DFT results

## O vacancy with 2 H atoms added near the interface between amorphous HfO2 and monolayer WS2, 1.1 Å from interface 1 on the amorphous HfO2 side
HSE06+D3(BJ) results
remark: one site in one model; shallow levels aren't counted; the passivant doesn't stay bonded at the defect; the defect moves or rebonds away from this site
most stable charge state for EF at the valence band maximum of monolayer WS2: 4 e
stable defect charge at EC − EF = 0 in 1L WS2: 2 e